NbWCN in No. 38 by AM05 => atomic volume 10.5 A^3/atom
FeRu3Al4 in P4/mmm, on the lattice of FeNi3Al4 by r²SCAN => nearest-neighbor distance averaged over all atoms 2.464 Å, average distance from the Ru site to its 8 nearest neighbors 2.489 Å
TiRu3 in No. 194 by vdW-DF3-opt1 => electronic density of states near the Fermi level (within about 0.2 eV) 1.175 states/eV per atom
half-Heusler ScAuSn by r²SCAN => unit-cell parameter a 6.469 Å, mass density 8.847 g/cc, nearest-neighbor distance averaged over all atoms 2.801 Å [observed: a = 6.422 Å (MgAgAs type, X-ray powder diffraction)]
LaLiSTe in No. 166, (10-10) plane strained biaxially by -0.75% by HSE => theoretical minimum direct band gap 3.260 eV, ΔE vs. the undeformed cell 0.661 meV/atom, ⟨σ_∥⟩ (tension positive) -0.516 GPa
MgY3GaSi in No. 139 by r²SCAN => atomic volume 23.8 A^3/atom
MnFe5Al3 in No. 42 by PBEsol+SOC (remark: doubtful) => electronic density of states near the Fermi level (within about 0.4 eV) 0.880 states/eV per atom, highest spin magnetic moment among all atomic sites 1.488 Bohr magnetons, maximum absolute m_orb over all atomic sites 0.022 Bohr magnetons
La2SnSi3Sb2 in No. 69 by HSE => atomic volume 23.8 A^3/atom